{"formula": "Sr2PaNpS6", "sg": "P2_1/c", "xc": "r²SCAN+rVV10", "net moment [μB/atom]": 0.40}
{"formula": "La2Rh", "sg": "Pnma", "xc": "r²SCAN", "volume [Å³/atom]": 28.4}
{"formula": "Hg2PdNpO6", "sg": "C2/m", "xc": "r²SCAN", "energy of formation [eV/atom]": -1.44}
{"formula": "Yb2WO6", "sg": "P2/c", "xc": "r²SCAN shifted to the HSE06 gap", "refractive index at 589 nm (along b)": 1.99, "refractive index at 589 nm (at 49° from a)": 2.01, "refractive index at 589 nm (at 34° from c)": 2.07}
{"formula": "Tl2TeOF4", "sg": "Cmcm", "xc": "r²SCAN+rVV10", "mean Bader basin volume (Tl) [Å³]": 27.4, "mean Bader basin volume (Te) [Å³]": 17.2, "mean Bader basin volume (O) [Å³]": 15.4, "mean Bader basin volume (F) [Å³]": 14.6}
{"formula": "Ca2Al2O5", "sg": "Fmmm", "xc": "r²SCAN", "hole mass (along b) [m_e]": 0.90, "hole mass (along a) [m_e]": 0.90}
{"formula": "HgV4Cl8", "sg": "C2/m", "xc": "r²SCAN+U", "net moment [μB/atom]": 0.00}
{"formula": "TiTaB2", "sg": "Amm2", "xc": "r²SCAN", "mean interband ε2 from 800 to 2500 nm": 16}
{"formula": "Ag2CoI4", "sg": "I-42m", "xc": "r²SCAN+U+rVV10", "mean Bader charge (Ag) [e]": 0.33, "mean Bader charge (Co) [e]": 0.88, "mean Bader charge (I) [e]": -0.39}
{"formula": "Cs2Ba(SeO3)2", "sg": "R-3m", "xc": "HSE", "calculated least direct gap [eV]": 5.59, "calculated band gap with spin-orbit coupling [eV]": 5.59}
{"formula": "Ni3Ge", "sg": "Fm-3m", "xc": "r²SCAN", "interband ε2 (3 eV)": 8.1, "interband ε2 (5 eV)": 8.9}
{"formula": "ScMo6S8", "sg": "P1", "xc": "r²SCAN", "remark": "metallic, and in good metals electrons carry most of the heat", "bulk over shear modulus": 2.72, "longitudinal sound speed [km/s]": 4.88, "transverse sound speed [km/s]": 2.43, "mean sound speed [km/s]": 2.72, "Debye temperature [K]": 306, "minimum lattice thermal conductivity [W/(m K)]": 0.77}
{"formula": "HfNbMnCo", "sg": "F-43m", "xc": "r²SCAN", "magnetisation [T]": 0.23, "spin polarisation at Fermi level [%]": 66}
{"formula": "SrMgAgAu", "sg": "R3m", "xc": "r²SCAN", "states at the Fermi level [per eV per atom]": 0.43}
{"formula": "ScHfPdAu", "sg": "F-43m", "xc": "r²SCAN", "nearest neighbours (Hf–Pd) [Å]": 2.90, "nearest neighbours (Sc–Au) [Å]": 2.90, "nearest neighbours (Sc–Pd) [Å]": 2.90}
{"formula": "NaIn2PuI6", "sg": "R3", "xc": "HSE", "calculated least direct gap [eV]": 2.29}
{"formula": "TlIn2AcBr6", "sg": "R3", "xc": "r²SCAN+rVV10", "electron mass (in the ab plane) [m_e]": 1.7, "electron mass (along c) [m_e]": 1.1}
{"formula": "Ni8Ge2Sb", "sg": "C2/m", "xc": "r²SCAN", "volume [Å³/atom]": 12.0}
{"formula": "GaNbS2", "sg": "P-6m2", "xc": "r²SCAN", "electrons per atom (filled shells, Ga 4s)": 1.4, "band centre from the Fermi level (filled shells, Ga 4s) [eV]": -5.08, "electrons per atom (filled shells, Ga 4p)": 1.5, "electrons per atom (filled shells, Nb 4d)": 4.2, "electrons per atom (filled shells, S 3p)": 4.4, "band centre from the Fermi level (filled shells, S 3p) [eV]": -3.90}
{"formula": "Sr7CaIr2O12", "sg": "R32", "xc": "r²SCAN", "electron mass (in the ab plane) [m_e]": 4.2, "electron mass (along c) [m_e]": 8.8}
{"formula": "Ag2SnTe3", "sg": "Cc", "xc": "HSE", "calculated least direct gap [eV]": 0.41, "calculated band gap with spin-orbit coupling [eV]": 0.20, "calculated least direct gap with spin-orbit coupling [eV]": 0.20, "experiment": "Ag2SnTe3 (phase not stated): band gap = 0.08 eV (electrical)"}
{"formula": "La2CoGa6", "sg": "Fm-3m", "xc": "r²SCAN", "net moment [μB/atom]": 0.00}
{"formula": "TaPd5Al", "sg": "P4/mmm", "xc": "r²SCAN", "interband ε2 (3 eV)": 23, "interband ε2 (5 eV)": 6.8}
{"formula": "SrRhPd2Ga4", "sg": "R-3m", "xc": "r²SCAN", "states at the Fermi level [per eV per atom]": 0.41}